GePb2Si2C4Sn (P1), +0.5% uniaxial strain along [001] by HSE06 => longest Sn bond length in the first coordination shell 2.263 Å, average Poisson strain -0.101 %
calcium aluminum phosphide CaAl2P2 (R-3m) by PBEsol => heat of formation -0.75 eV/atom